Computed values

According to RPBE ΔSCF on r²SCAN+rVV10 geometries, a surface Ir atom (bonded to 9 Ir, and to Se of the adsorbate; 0.1 Å above the adsorbate-free surface's top heavy atom; one of 2 alike) beside reacted H2Se (split into Se (on Ir) and 2 × H (on Ir)) on bare Ir(111) surface (coverage 0.98 per nm²) (remark: its lab check passed, but had no case like this; other products may be lower) has a core-level Ir 4f7/2 binding energy (from the Fermi level, calibrated to one measured line) of 60.52 eV and a core-level Ir 4f7/2 binding-energy shift (relative to the substrate's own line) of -0.28 eV.